Calculated properties

Within r2SCAN meta-GGA, interstitial K in 4H-SiC is found to have a minimum K–C interatomic distance in charge state +1 of 2.19 angstrom.